LDA run on 3L H-MoTe2 (AbA CaC AbA), site order bottom to top, uppercase = anion, symmetric double-gate doping, Tel = 300 K, fixed ions (remark: not checked against measurements; rough if the carriers fill a light pocket) finished: Fermi level minus the valence band maximum with 3×10¹³ holes per cm² = 26 meV, Fermi level minus the valence band maximum with 1×10¹³ holes per cm² = 52 meV, Fermi level minus the valence band maximum with 0.3×10¹³ holes per cm² = 83 meV, Fermi level minus the conduction band minimum with 0.3×10¹³ electrons per cm² = -72 meV, Fermi level minus the conduction band minimum with 1×10¹³ electrons per cm² = -39 meV, Fermi level minus the conduction band minimum with 3×10¹³ electrons per cm² = -4 meV
rev-vdW-DF2 run on 2L PtS2 with antiparallel AbC-AcB stacking order, site order bottom to top, uppercase = anion, symmetric double-gate doping, Tel = 300 K, fixed ions (remark: not checked against measurements; rough if the carriers fill a light pocket) finished: Fermi level minus the valence band maximum with 3×10¹³ holes per cm² = 23 meV, Fermi level minus the valence band maximum with 1×10¹³ holes per cm² = 56 meV, Fermi level minus the valence band maximum with 0.3×10¹³ holes per cm² = 88 meV, Fermi level minus the conduction band minimum with 0.3×10¹³ electrons per cm² = -60 meV, Fermi level minus the conduction band minimum with 1×10¹³ electrons per cm² = -25 meV, Fermi level minus the conduction band minimum with 3×10¹³ electrons per cm² = 14 meV
rev-vdW-DF2 with spin-orbit coupling run on an antiparallel bilayer of PtSe2 in AbC AcB stacking, sites lettered from the bottom, anions in capitals, doped by two symmetric gates, carriers at 300 K, atoms held fixed (remark: not checked against measurements; rough if the carriers fill a light pocket) finished: Fermi level minus the valence band maximum with 3×10¹³ holes per cm² = -27 meV, Fermi level minus the valence band maximum with 1×10¹³ holes per cm² = 13 meV, Fermi level minus the valence band maximum with 0.3×10¹³ holes per cm² = 49 meV, Fermi level minus the conduction band minimum with 0.3×10¹³ electrons per cm² = -43 meV, Fermi level minus the conduction band minimum with 1×10¹³ electrons per cm² = -5 meV, Fermi level minus the conduction band minimum with 3×10¹³ electrons per cm² = 41 meV
rev-vdW-DF2 run on 3R-stacked bilayer WS2 (AbA BcB), site order bottom to top, uppercase = anion, symmetric double-gate doping, Tel = 300 K, fixed ions (remark: not checked against measurements; rough if the carriers fill a light pocket) finished: Fermi level minus the valence band maximum with 3×10¹³ holes per cm² = -72 meV, Fermi level minus the valence band maximum with 1×10¹³ holes per cm² = -11 meV, Fermi level minus the valence band maximum with 0.3×10¹³ holes per cm² = 30 meV, Fermi level minus the conduction band minimum with 0.3×10¹³ electrons per cm² = -82 meV, Fermi level minus the conduction band minimum with 1×10¹³ electrons per cm² = -49 meV, Fermi level minus the conduction band minimum with 3×10¹³ electrons per cm² = -14 meV
LDA run on AbA BcB-stacked Janus bilayer WSSe (S-W-Se/Se-W-S), site order bottom to top, uppercase = anion, symmetric double-gate doping, Tel = 300 K, fixed ions (remark: not checked against measurements; rough if the carriers fill a light pocket) finished: Fermi level minus the valence band maximum with 3×10¹³ holes per cm² = -48 meV, Fermi level minus the valence band maximum with 1×10¹³ holes per cm² = 2 meV, Fermi level minus the valence band maximum with 0.3×10¹³ holes per cm² = 40 meV, Fermi level minus the conduction band minimum with 0.3×10¹³ electrons per cm² = -69 meV, Fermi level minus the conduction band minimum with 1×10¹³ electrons per cm² = -36 meV, Fermi level minus the conduction band minimum with 3×10¹³ electrons per cm² = 0 meV
rev-vdW-DF2 run on 3-layer stack of BN in Ab Ca Ab stacking, site order bottom to top, uppercase = anion, symmetric double-gate doping, Tel = 300 K, fixed ions (remark: not checked against measurements; rough if the carriers fill a light pocket) finished: Fermi level minus the valence band maximum with 3×10¹³ holes per cm² = 12 meV, Fermi level minus the valence band maximum with 1×10¹³ holes per cm² = 48 meV, Fermi level minus the valence band maximum with 0.3×10¹³ holes per cm² = 78 meV
rev-vdW-DF2 run on a bilayer of MoSSe (S-Mo-Se from the bottom) on MoSSe (Se-Mo-S from the bottom) in AbA BcB stacking, sites lettered from the bottom, anions in capitals, doped by two symmetric gates, carriers at 300 K, atoms held fixed (remark: not checked against measurements; rough if the carriers fill a light pocket) finished: Fermi level minus the valence band maximum with 3×10¹³ holes per cm² = -81 meV, Fermi level minus the valence band maximum with 1×10¹³ holes per cm² = -15 meV, Fermi level minus the valence band maximum with 0.3×10¹³ holes per cm² = 26 meV, Fermi level minus the conduction band minimum with 0.3×10¹³ electrons per cm² = -79 meV, Fermi level minus the conduction band minimum with 1×10¹³ electrons per cm² = -45 meV, Fermi level minus the conduction band minimum with 3×10¹³ electrons per cm² = -12 meV